Calculations on a gain peak (mostly the skeletal bend at C bonded to three C and N) in the infrared difference spectrum (after less before, reacting groups only, field normal to the surface, 20 cm-1 line width) of the step O-H* + Mo(NtBu)2(NMe2)2 → O-Mo(NtBu)2(NMe2)* + HNMe2 on α-cristobalite SiO2(101) with 4.9 single silanols per nm² (1.6 nm² cell) with r2SCAN+rVV10 (remark: not checked against measurements; the product may have lower forms) yield an infrared intensity gained (per cell, as that of one line of the same height) of 16 km/mol.

Calculations on a gain peak (mostly the symmetric B-H stretch of BH2 bonded to two Si) in the infrared difference spectrum (after less before, reacting groups only, field normal to the surface, 20 cm-1 line width) of the step B2H6(g) → BH3* + BH3(g) (at the two atoms of one dimer (bare Si and bare Si)) on otherwise hydrogen-saturated 2×1 silicon (001) surface (simulation cell of 2.4 nm²) with r2SCAN+rVV10 (remark: not checked against measurements; this method's intensities are noisy on Si and Ge, and weak ones by twofold or more; the product may have lower forms) yield an infrared intensity gained (per cell, as that of one line of the same height) of 29 km/mol.